First-principles data

Task: estimate the BKS (force field) result for fluorite-type SiO₂.
Answer: relative energy vs. the Pa-3 polymorph 388.8 meV atom⁻¹

Task: estimate the LDA result for CO₂ [Pbcn, No. 60].
Answer: relative energy vs. the Pa-3 polymorph 15.18 meV atom⁻¹